MoMnFeZn [F-43m]
functional: r2SCAN meta-GGA
remark: doubtful
formation energy: 0.12 eV per atom

zinc-blende InSb [F-43m]
functional: RPA@r2SCAN
formation energy: -0.17 eV per atom
measured: formation enthalpy -30.5 kJ/mol, or -0.158 eV/atom (cubic, 298 K)

NbMoB [Cmcm]
functional: DFT (PBEsol)
formation energy: -0.56 eV per atom

Ba2PbMoO6 [I4/m]
functional: optB88-vdW
remark: doubtful: it includes the strain energy of another functional's geometry
formation energy: -2.60 eV per atom

Zn3SnO [Pm-3m]
functional: HSE06 hybrid DFT
formation energy: -0.14 eV per atom

SnIBr2 [C2/m]
functional: rev-vdW-DF2
formation energy: -0.77 eV per atom

Cu2ZrS3 [P21/m]
functional: rVV10
formation energy: -0.89 eV per atom

Pb7Se5Te2 [R3m]
functional: DFT (PBEsol)
formation energy: -0.26 eV per atom

Cu4Ge2Se3S3 [Pmm2], Pmm2 order with 56% unlike pairs
functional: DFT-LDA
remark: doubtful: it includes the strain energy of another functional's geometry
formation energy: -0.32 eV per atom

Ca2CuAgMnO2S2 [I-4m2]
functional: DFT (PBEsol)
formation energy: -1.47 eV per atom

TaAgGa2 [P4/mmm]
functional: PET-OMat-S (machine-learned potential)
formation energy: -0.03 eV per atom

Ti4TaCrGe4 [P3m1]
functional: DFT (PBEsol)
formation energy: 0.11 eV per atom

NbMo2S3Se3 [P3m1]
functional: RPA@r2SCAN
formation energy: -0.93 eV per atom

CdTiSO6 [P-31c]
functional: r2SCAN meta-GGA
formation energy: -1.82 eV per atom

ZnVO3 [C2/c], FM spin arrangement
functional: SOGGA
remark: doubtful: it includes the strain energy of another functional's geometry
formation energy: -1.97 eV per atom

HfNi4S4 [I-42m]
functional: HSE06 hybrid DFT
formation energy: -0.47 eV per atom

Au2GaTe3 [Cc]
functional: HSE06 hybrid DFT
remark: doubtful: it includes the strain energy of another functional's geometry
formation energy: -0.21 eV per atom

CdSnSb2 [Amm2]
functional: r2SCAN meta-GGA
formation energy: -0.04 eV per atom

BiBr2I [C2/m]
functional: rev-vdW-DF2
formation energy: -0.92 eV per atom

OsSe2Br12 [C2/m]
functional: r2SCAN meta-GGA
remark: doubtful: it includes the strain energy of another functional's geometry
formation energy: -0.33 eV per atom

Sc2AlSb [Cmcm]
functional: r2SCAN meta-GGA
formation energy: -0.74 eV per atom

Au4Ag2Sn3 [C2/m]
functional: vdW-DF-cx
remark: doubtful: it relaxed to a cell whose proportions differ from the given one's by over 8%
formation energy: -0.05 eV per atom

RhPdAs [P-62m]
functional: r2SCAN-L
remark: doubtful: it includes the strain energy of another functional's geometry
formation energy: -0.40 eV per atom

Sc4PdAg3 [P4/mmm]
functional: DFT (PBEsol)
formation energy: -0.45 eV per atom